Calculated properties

- GaMnRh2 (Fm-3m, No. 225), (110) face, 6.3 Å thick film: r2SCAN+rVV10 mean density of states in a window of roughly ±0.2 eV centred on E_F 0.610 states/eV per atom, maximum local spin moment 4.205 μ_B
- AlFe2 (I4/mmm, No. 139): r²SCAN mean density of states in a window of roughly ±0.2 eV centred on E_F 0.421 states/eV per atom, mean Fermi velocity ⟨v_F⟩ 5.614 10⁵ m/s, spin polarization P close to the Fermi level -23.27 %, maximum local spin moment 2.632 μ_B
- PtTeY2, (11-20)-cut slab, thickness ≈ 12 Å, indices referred to the ordered cell, Ir substituted for the outermost Pt: vdW-DF-C09 (remark: doubtful: the average over energy may be far from the value at the Fermi level itself, and can even change the other way) mean density of states in a window of roughly ±0.2 eV centred on E_F 0.438 states/eV per atom
- CuMg3Sr (P2_1/m, No. 11), (110) face, 8.1 Å thick film: r²SCAN mean density of states in a window of roughly ±0.2 eV centred on E_F 0.588 states/eV per atom
- AlMn5Nb4 (P4/mmm, No. 123): r²SCAN mean density of states in a window of roughly ±0.2 eV centred on E_F 0.572 states/eV per atom, spin polarization P close to the Fermi level -60.32 %, maximum local spin moment 1.241 μ_B
- GaGeNb4 (P4/mcc, No. 124), (101) face, 4.0 Å thick film: HSE mean density of states in a window of roughly ±0.2 eV centred on E_F 0.669 states/eV per atom
- Ir2NiPd (R-3m, No. 166), (11-20) face, 6.7 Å thick film: r²SCAN mean density of states in a window of roughly ±0.2 eV centred on E_F 1.684 states/eV per atom
- YOs2Si2 (I4/mmm): vdW-DF3-opt1 mean density of states in a window of roughly ±0.2 eV centred on E_F 0.576 states/eV per atom
- HfIr2Mg (Fm-3m, No. 225), (110) face, 8.9 Å thick film: MS1 (remark: doubtful) mean density of states in a window of roughly ±0.2 eV centred on E_F 0.423 states/eV per atom
- Co6IrNi5 (Immm, No. 71), (001) face, 10.4 Å thick film: DFT-LDA mean density of states in a window of roughly ±0.2 eV centred on E_F 1.574 states/eV per atom, spin polarization P close to the Fermi level -55.64 %, maximum local spin moment 1.872 μ_B
- Co2SiTi (Fm-3m, No. 225), (110) face, 4.0 Å thick film: vdW-DF2 mean density of states in a window of roughly ±0.2 eV centred on E_F 0.925 states/eV per atom, maximum local spin moment 0.000 μ_B
- Mo2CoNiSi2 (R3m), (11-20) surface, 3.9 Å film: DFT-LDA mean density of states in a window of roughly ±0.2 eV centred on E_F 0.887 states/eV per atom